cobalt orthovanadate (space group Cmc2_1) was studied in r2SCAN+U, where its 0 K compliance matrix element S11 equals 7.16 1/TPa, its 0 K compliance matrix element S22 equals 5.90 1/TPa, its 0 K compliance matrix element S33 equals 6.65 1/TPa, its 0 K compliance matrix element S12 equals -1.66 1/TPa, its 0 K compliance matrix element S13 equals -2.40 1/TPa and its 0 K compliance matrix element S23 equals -1.90 1/TPa.
Holes in Mg2Al2Te2Se3 (space group P-3m1) was studied in r2SCAN + SOC, where its maximum PF/τ at 300 K equals 6.1 ×10¹⁰ W/(m K² s), its maximum PF/τ at 600 K equals 16 ×10¹⁰ W/(m K² s) and its maximum PF/τ at 900 K equals 25 ×10¹⁰ W/(m K² s).